Calculations on ZnSiN$_{2}$ (space group P3m1) with GGA-PBEsol (remark: without LO-TO splitting) yield a highest phonon wavenumber at q = 0 (without LO–TO splitting) of 1000 cm⁻¹.
Calculations on Ge2GaSb3Te4Se4 (space group Cm) with PET-OMAD-S (machine-learned potential) (remark: without LO-TO splitting) yield a highest phonon wavenumber at q = 0 (without LO–TO splitting) of 198 cm⁻¹.
With PET-MAD-S 1.6 (machine-learned potential), we obtain for NiAl$_{2}$ (space group P$\bar{3}$m1) (-2.4% strain applied along the [0001] axis) (remark: without LO-TO splitting) a highest phonon wavenumber at q = 0 (without LO–TO splitting) of 393 cm⁻¹.
Calculations on Mg$_{10}$TlAs (space group Amm2) with SevenNet-l3i5 (machine-learned potential) (remark: doubtful: it relaxed to a cell whose proportions differ from the given one's by over 8%; without LO-TO splitting) yield a highest phonon wavenumber at q = 0 (without LO–TO splitting) of 230 cm⁻¹.